At the LAK on r2SCAN geometries level, a Zn atom (bonded to 4 O; 3.25 Å from the defect) at an O vacancy holding one H (charge +1; as H on metal; the missing O was bonded to 1 Ga and 2 Zn; nearest metals Ga at 1.7 Å, Zn at 2.2 Å, Zn at 2.3 Å, Ga at 3.2 Å and Ga at 3.4 Å) in non-crystalline InGaZnO4 (remark: such values missed their lab check; a learned potential made the glass) shows an electric quadrupole interaction constant C_Q(⁶⁷Zn) of 17.7 MHz.